Computed values

- delafossite YCuO2 in R-3m, Co substituting for Cu, 1 in 7: PBEsol total spin magnetic moment of the cell 2 Bohr magnetons, largest atomic spin magnetic moment 1.776 Bohr magnetons